{"formula": "(100) Mg8Bi surface", "sg": "I4/mmm, No. 139", "case": "film 9.7 angstroms in thickness", "xc": "LDA", "workfunction [eV]": 3.65}
{"formula": "Nb2Ru", "sg": "P-3m1", "case": "(10-10) surface, 15.6 Å film", "xc": "HSE06", "calculated E_g [eV]": 0.00}
{"formula": "ZrPtGa", "sg": "P6_3/mmc, No. 194", "case": "neutral Zr antisite on the Pt site (Zr_Pt), 36-atom simulation cell", "xc": "HSE06", "average DOS within approximately ±0.4 eV of the Fermi level [states/eV per atom]": 0.473}
{"formula": "W2RuAl5", "sg": "P4/mmm, No. 123", "case": "Hg-for-Al substitution (Hg_Al) (next to 8 Al and 4 W), 1 out of 20", "xc": "HSE06", "average DOS within approximately ±0.4 eV of the Fermi level [states/eV per atom]": 0.425}
{"formula": "MgLa2Al7", "sg": "P-4m2, No. 115", "case": "Ga-for-Al substitution (Ga_Al) (site 1 of 5), 1 out of 28", "xc": "r²SCAN", "substitutional energy [eV]": -0.16}
{"formula": "(010) NbCoB2 surface", "sg": "Pnma, No. 62", "case": "film 7.9 angstroms in thickness", "xc": "r²SCAN+rVV10", "workfunction [eV]": 4.56}
{"formula": "SnZnSSe", "sg": "P3m1, No. 156", "xc": "LDA", "remark": "doubtful: it includes the strain energy of another functional's geometry", "ΔH_f [eV atom⁻¹]": -0.48}
{"formula": "TiAgAl2", "sg": "P4mm, No. 99", "xc": "HSE06", "remark": "doubtful: it includes the strain energy of another functional's geometry", "ΔH_f [eV atom⁻¹]": -0.10}
{"formula": "La5AgTe8", "sg": "I-4", "case": "neutral Te vacancy (site 1 of 2), 28-atom cell, from the pure elements", "xc": "GGA-PBEsol", "remark": "doubtful", "defect formation enthalpy ΔH_f [eV]": 2.23}
{"formula": "(100) Al5P2Sb3 surface", "sg": "Imm2, No. 44", "case": "film 6.2 angstroms in thickness", "xc": "r²SCAN+SOC", "remark": "doubtful: it includes the strain energy of another functional's geometry", "surface energy per unit area [J/m²]": 0.76}
{"formula": "Hg2Zn5Se2Te5", "sg": "P1", "case": "neutral Hg interstitial, 28-atom cell, from the pure elements", "xc": "SCAN+rVV10", "remark": "doubtful: it includes the strain energy of another functional's geometry", "defect formation enthalpy ΔH_f [eV]": 1.58}
{"formula": "Y4S3O4", "sg": "Amm2, No. 38", "case": "As-for-O substitution (As_O) (site 2 of 3), 1 out of 12", "xc": "HSE06", "remark": "doubtful", "calculated largest eigenvalue gap in the neighborhood of the Fermi level [eV]": 0.716}
{"formula": "Pb2Bi2S3Po2", "sg": "P-3m1, No. 164", "case": "Se-for-Po substitution (Se_Po), 1 out of 8", "xc": "r²SCAN+rVV10", "substitutional energy [eV]": -0.45}
{"formula": "Sc3CP", "sg": "Cmcm, No. 63", "case": "F-for-C substitution (F_C), 1 out of 6", "xc": "r²SCAN", "a [Å]": 3.545, "b lattice parameter [Å]": 11.04, "cell length c [Å]": 8.496, "⟨d⟩ from the doped site to its 6 NNs [Å]": 2.416, "relative change in volume per atom [%]": -0.100}
{"formula": "TiPdGe", "sg": "P31m", "xc": "mBEEF", "average DOS within approximately ±0.4 eV of the Fermi level [states/eV per atom]": 0.581}
{"formula": "(100) Si2GeSn surface", "sg": "P2/m, No. 10", "case": "6.7 Å film with H-terminated surfaces", "xc": "r²SCAN", "electron affinity χ [eV]": 3.89}
{"formula": "V3Fe2", "sg": "P4/mmm, No. 123", "xc": "GGA-PBEsol", "remark": "without LO-TO splitting", "highest phonon wavenumber at q = 0 (without LO–TO splitting) [1/cm]": 331}
{"formula": "(010) Hg3Se2Te surface", "sg": "Cc, No. 9", "case": "film 6.7 angstroms in thickness", "xc": "r²SCAN", "electron affinity χ [eV]": 4.35}
{"formula": "(010) Zr2Ti3RuN6 surface", "sg": "C2/m, No. 12", "case": "film 4.6 angstroms in thickness", "xc": "PET-OMat-S (machine-learned potential)", "surface energy per unit area [J/m²]": 2.32}
{"formula": "NbRuCo", "case": "slab model of the (11-20) surface, around 8 Å in thickness", "xc": "GGA-PBEsol", "a [Å]": 5.269, "b lattice parameter [Å]": 7.274, "mean NN distance [Å]": 2.450, "thickness t measured between outermost atomic centres [Å]": 6.250}
{"formula": "rock-salt TiN", "sg": "Fm-3m, No. 225", "case": "Sb-for-Ti substitution (Sb_Ti), 1 out of 27", "xc": "MN15-L", "average DOS within approximately ±0.4 eV of the Fermi level [states/eV per atom]": 0.357}
{"formula": "Mn2FeAl3", "sg": "P4/mmm", "xc": "SevenNet-0 (machine-learned potential)", "minimum optical phonon frequency ω_min at the Γ point (imaginary modes negative) [1/cm]": 127.5}
{"formula": "(010) Zr2CoGe2 surface", "sg": "C2/m, No. 12", "case": "film 7.9 angstroms in thickness", "xc": "GGA-PBEsol", "average DOS within approximately ±0.2 eV of the Fermi level [states/eV per atom]": 0.906}
{"formula": "(001) CaPtSi surface", "sg": "P2_13, No. 198", "case": "film 9.5 angstroms in thickness", "xc": "HSEsol", "average DOS within approximately ±0.2 eV of the Fermi level [states/eV per atom]": 0.454}